{"formula": "gaseous GeH2Me2⁺", "case": "doublet, cation of: dimethylgermane", "xc": "ωB97X-D3(BJ)", "∠H–Ge–H [degrees]": 116}